MgGaAlTe$_{2}$Se$_{2}$ (No. 5) was studied in r²SCAN+rVV10 and r²SCAN (remark: signs depend on the cell's orientation), where its piezoelectric stress coefficient (e14) equals 0.01 C/m², its piezoelectric stress coefficient (e16) equals 0.11 C/m², its piezoelectric stress coefficient (e21) equals 0.19 C/m², its piezoelectric stress coefficient (e22) equals -0.03 C/m², its piezoelectric stress coefficient (e23) equals -0.12 C/m² and its piezoelectric stress coefficient (e25) equals 0.02 C/m². CdZnO$_{2}$ (No. 115) was studied in r2SCAN (remark: signs depend on the cell's orientation), where its piezoelectric stress coefficient (e15) equals -1.04 C/m² and its piezoelectric stress coefficient (e31) equals -0.76 C/m².